MACE-MPA-0 (machine-learned potential) predicts that In2Au4YCe in P4/mmm, tetragonal has an elastic tensor component C44 of 20.12 GPa, a Poisson's ratio νH in the Hill approximation of 0.380, a polycrystalline longitudinal sound velocity of 2.945 km/s, a transverse wave speed cT in a polycrystalline solid of 1.296 km/s and a θD from the mean sound velocity of 154.8 K.